Computed values

| Crystal | Case | Functional | Remark | Intrinsic-atomic-orbital (IAO) charge of Si (ground state) [e] |
|---|---|---|---|---|
| SiO2/Si(110) | Si atom (bonded to 3 O at 1.61 to 1.64 Å and 1 Si at 2.43 Å; 1.3 Å from the defect's centre; 0.6 Å into the amorphous SiO2 from the interface) at an O vacancy (charge 0; 0.2 Å into the amorphous SiO2 from the interface) in a stack | HSE06 hybrid DFT | one small model of the interface | 1.47 |
| HfO2/SiO2 on Si(001) (model 2) | Si atom (bonded to 3 Si at 2.34 to 2.40 Å; 0.0 Å from the defect's centre; 0.6 Å into the Si from the Si/SiO2 interface at the channel's lower face) at a Si dangling bond (backed by three Si) (charge 0; spin moment 1 μB; 0.6 Å into the Si from the Si/SiO2 interface at the channel's lower face) in a stack | HSE06 hybrid DFT | one small model of the interface | -0.03 |
| SiO2/4H-SiC (polar faces, model 2) | Si atom (bonded to 3 O at 1.60 to 1.63 Å and 1 C at 1.86 Å; 1.2 Å into the amorphous SiO2 from the interface at the C face (000-1) of 4H-SiC) in a stack | HSE06 hybrid DFT | one small model of the interface | 1.66 |